DFT results

| Formula | System | Method | Remark | ¹¹B isotropic HFCC [MHz] | Dipolar hyperfine coupling T of ¹¹B (A∥ = a_iso + 2T) [MHz] | e²qQ/h for ¹¹B [MHz] | Voronoi spin population of the atom [electrons] |
|---|---|---|---|---|---|---|---|
| c-BN | Si(B)–O(N) pair, charge +1, spin 1/2, about Cs symmetry, nucleus: B with 4 N at 1.56 to 1.58 Å, 2.44 Å from the atom with the most spin | DD-PBE0 on HSE06 geometries | this charge is never the stable one | 4.92 | 0.52 | 0.23 | 0.005 |